| Formula | System | Functional | Remark | Result |
|---|---|---|---|---|
| α-cristobalite SiO2(101) with 4.9 single silanols per nm² | band of the symmetric C-H stretch of CH2 bonded to C and O (one mode per cell) at the reacting site after the step O-H* + SiMe3(OEt) → O-SiMe2(OEt)* + CH4, 1.6 nm² cell | r2SCAN+rVV10 | not checked against measurements; the product may have lower forms | integrated IR absorption intensity per cell, polarised along the surface normal 31 km/mol |
| Si(100)-(2×1) with coadsorbed NH2 and H (one pair per dimer, all NH2 along one edge of the dimer row) | band of the Si-N stretch of NH2 bonded to Si (2 modes per cell) at the reacting site before the step N-H* + Hf(NEtMe)4 → N-Hf(NEtMe)3* + HNEtMe, 1.2 nm² supercell | rev-vdW-DF2 | not checked against measurements | integrated IR absorption intensity per cell, polarised along the surface normal 18 km/mol |
| a-InGaZnO4 surface at a coverage of 6.9 OH/nm² | band of the umbrella of CH3 bonded to C (one mode per cell) at the reacting site before the step O-H* + O-ZnEt* → (O)2Zn* + C2H6 (earlier: ZnEt2 binds at O-H and loses Et as C2H6), 1.2 nm² supercell | DFT-PBEsol | not checked against measurements; one small patch, and a learned potential made the glass; rough, from few k-points | integrated IR absorption intensity per cell, summed over both in-plane polarisations 0.4 km/mol |
| β-Si3N4(0001) with NH2 and NH coverages of 6.0 and 6.0 nm⁻² | band of the antisymmetric deformation of CH3 bonded to C (mixed with the scissor of CH2 bonded to C and N; 2 modes per cell) at the reacting site after the step N-Hf(NH2)(NEtMe)2* + NH3 → N-Hf(NH2)2(NEtMe)* + HNEtMe (earlier: Hf(NEtMe)4 binds at N-H and loses NEtMe as HNEtMe, then NH3 replaces the grafted group's NEtMe with NH2, releasing HNEtMe), 1.5 nm² supercell | rev-vdW-DF2 | not checked against measurements; the product may have lower forms | integrated IR absorption intensity per cell, polarised along the surface normal 3.7 km/mol |